r²SCAN+rVV10 run on wurtzite-phase Al0.67Sc0.33N(0001) layer between two platinum (111) contacts held at the same potential, 8 cation planes thick, ordered alloy with zigzag chains of the rarer cation, fcc Pt strained to fit the film, abrupt single-domain model, with 1/3 N removed and 1/3 O added for each outermost cation at its top interface (remark: not checked against measurements) finished: change in mean electron barrier of both interfaces on polarization reversal (Pup − P_down) = -0.48 eV, net energy change on reversing the polarization from down to up = 0.00 J m⁻², voltage on the top electrode that equalizes the depths of the two ferroelectric wells, to first order = 0.00 V
r²SCAN-D4//ωB97X-D3(BJ) run on dissociative attachment of a free electron to SnI4 (gas phase, products SnI3⁻ and I) (remark: not checked against measurements) finished: 0 K thermochemical limit for the reaction = -1.61 eV
LC-ωPBE-D3(BJ)/SMD//B3LYP-D4 run on the aqueous oxidation of the Si-H bond of Si(SiH3)3-H (a cluster model of silicon) by H2O2 with HF, 3 further explicit waters, etchant at 1 mol/L, its parts already together, one-step oxidation (remark: this method missed its lab check; B3LYP-D4 and ωB97M-V disagree, so the saddle may be misplaced) finished: activation free energy at 25 °C (largest rise from the reactants or any earlier minimum) = 182.0 kJ/mol, per-bond log10 TST rate (rate in s⁻¹) for 1 M preassociated etchant at T = 25 °C = -19.1
transition-state theory on r²SCAN+rVV10 run on bare Co(0001), ethanol adsorbed, 0.84 nm² cell, gas at 10 Pa finished: lg θeq for molecular adsorption at 250 °C, with no reactions considered = -5.0
r²SCAN+rVV10 run on polar orthorhombic (Pca21) HfO2 with Al on 6.25% of the cation sites and Ta on 6.25% of the cation sites, (001) film at -2% biaxial strain, one quasi-random Hf28Al2Ta2O64 cell finished: ECN(O) = 3.3, d_mean(O), bond length = 2.090 Å
rev-vdW-DF2 run on C in place of one Si atom 5.1 Å below the Si-terminated C49-TiSi2(021) surface, axes a < c < b (remark: the real surface would probably be partly covered by its own adatoms) finished: h_C above the clean-surface top atomic plane = -4.80 Å, distance of C from the ideal lattice position = 0.33 Å, C–Si nearest-neighbour distance = 2.08 Å, C–Ti nearest-neighbour distance = 2.35 Å, Bader charge on C = -1.53 e, maximal displacement magnitude among host atoms = 0.21 Å
optB88-vdW//r²SCAN+rVV10 run on clean Mo(110) surface, reaction MoO2Cl2 → MoO2Cl2* (between the inhibitors) at a full inhibitor layer of C6H6 (bound by C6H6 → C6H5* + ½ H2; 2.6 per nm²), surface cell area 1.54 nm² (remark: not checked against measurements; the inhibitors move aside, over an unknown barrier; the top may be a constrained point on the way into the layer) finished: TS energy relative to separated reactants = -0.93 eV, reaction barrier from the adsorbed state = 0.54 eV
ωB97M-V//ωB97X-D3(BJ) run on gaseous IF4, name: iodine tetrafluoride finished: I 5p contribution to the orbital from which the electron is removed in vertical ionisation = 46 %, F 2p contribution to the orbital from which the electron is removed in vertical ionisation = 45 %, I 5s contribution to the orbital from which the electron is removed in vertical ionisation = 7 %, rms radius of the orbital vacated by ionization without geometry relaxation = 1.6 Å